{"formula": "corundum (Al2O3)", "case": "C_Al-V_O, charge +1, C1 symmetry, atom: the defect's C, with 2 O as neighbours", "xc": "r²SCAN", "bond angle O-C-O [degrees]": 113}